Calculated properties

We ran LDA on the neutral point defect Vac_Nb in monoclinic Cl2NbS2 (C2/m, monoclinic) (30 atoms per supercell) (remark: doubtful: the moment doesn't fit the electron count, so bands are partly filled on this k-mesh) and found that its net spin magnetic moment per cell is 0.695 μ_B and its maximum spin magnetic moment on a single atom is 0.100 μ_B. We ran GGA-PBE on the point defect S_Cl in tetragonal Bi2ClO4Y (P4/mmm, tetragonal) (on 1 of 4 sublattice sites) (remark: doubtful: the moment doesn't fit the electron count, so bands are partly filled on this k-mesh) and found that its net spin magnetic moment per cell is 0.853 μ_B and its maximum spin magnetic moment on a single atom is 0.428 μ_B. When the neutral point defect Vac_Zr in reidite (zirconium orthosilicate) (I4_1/a, tetragonal) (24 atoms per supercell) is calculated with GGA-PBEsol (remark: doubtful: the moment doesn't fit the electron count, so bands are partly filled on this k-mesh), the net spin magnetic moment per cell is 2.899 μ_B and the maximum spin magnetic moment on a single atom is 0.762 μ_B. When the point defect P_S (next to 3 Ga) in hexagonal ordered In0.5Ga0.5S (P-6m2, hexagonal) (with 6.25% phosphorus) is calculated with PBE+D3 (remark: doubtful: the moment doesn't fit the electron count, so bands are partly filled on this k-mesh), the net spin magnetic moment per cell is 0.555 μ_B and the maximum spin magnetic moment on a single atom is 0.083 μ_B. We ran GGA-PBE on the neutral point defect Vac_Si (site 1 of 2) in monoclinic silicon dioxide (SiO2) (C2, monoclinic) (36 atoms per supercell) and found that its net spin magnetic moment per cell is 2 μ_B and its maximum spin magnetic moment on a single atom is 0.676 μ_B. We ran optB86b-vdW on the neutral point defect Vac_In in tetragonal ordered In0.5Ga0.5N (P-4m2, tetragonal) (32 atoms per supercell) and found that its net spin magnetic moment per cell is 3 μ_B and its maximum spin magnetic moment on a single atom is 0.424 μ_B. We ran GGA-PBE on the point defect C_N (4-fold site) in trigonal HgN2Ti (P3m1, trigonal) (on 1 of 18 sublattice sites) (remark: doubtful: the moment doesn't fit the electron count, so bands are partly filled on this k-mesh) and found that its net spin magnetic moment per cell is 0.745 μ_B and its maximum spin magnetic moment on a single atom is 0.067 μ_B. We ran GGA-PBE on the point defect C_N (next to 3 Mg and 1 Sn) in rhombohedral magnesium tin nitride (MgSnN2) (R3m, rhombohedral) (on 1 of 14 sublattice sites) and found that its net spin magnetic moment per cell is 1.074 μ_B and its maximum spin magnetic moment on a single atom is 0.471 μ_B. When the neutral point defect Vac_Al (site 2 of 3) in trigonal ordered Ga0.5Al0.5As (P3m1, trigonal) (48 atoms per supercell) is calculated with AM05 (remark: doubtful: the moment doesn't fit the electron count, so bands are partly filled on this k-mesh), the net spin magnetic moment per cell is 0.662 μ_B and the maximum spin magnetic moment on a single atom is 0.122 μ_B. When the neutral point defect Vac_As in monoclinic AsB5N2P2 (Cm, monoclinic) (40 atoms per supercell) is calculated with PBE+D3(BJ), the net spin magnetic moment per cell is 1 μ_B and the maximum spin magnetic moment on a single atom is 0.666 μ_B. When Bi substituting for Te (next to 1 Li, 2 Sc and 1 Te) in LiScTe4 (P21/c) (1 in 16) is calculated with LDA (remark: doubtful), the net spin magnetic moment per cell is 0.001 μ_B and the maximum spin magnetic moment on a single atom is 0.000 μ_B. We ran RPBE on Al substituting for Si in Mg2SiO4 (Fd-3m) (1 in 8) and found that its net spin magnetic moment per cell is 1 μ_B and its maximum spin magnetic moment on a single atom is 0.078 μ_B. When Mn substituting for Cu in Cu2O (P42/nnm) (under -1.5% of biaxial strain in the (001) plane, 1 in 16) is calculated with r²SCAN, the net spin magnetic moment per cell is 4.032 μ_B and the maximum spin magnetic moment on a single atom is 3.361 μ_B. We ran r²SCAN on the neutral point defect Vac_In (site 2 of 2) in defect chalcopyrite zinc indium selenide ((001)-oriented, in-plane biaxial strain of -1%, supercell size 35 atoms) and found that its net spin magnetic moment per cell is 1 μ_B and its maximum spin magnetic moment on a single atom is 0.136 μ_B. When N substituting for O (next to 1 Hf and 2 Ti) in HfTiO4 (Cm) (4.17% N) is calculated with vdW-DF2, the net spin magnetic moment per cell is 1 μ_B and the maximum spin magnetic moment on a single atom is 0.715 μ_B. When Ti substituting for Sb in NaLiSbNbO6 (R3) (1 in 4) is calculated with r²SCAN, the net spin magnetic moment per cell is 1 μ_B and the maximum spin magnetic moment on a single atom is 0.083 μ_B.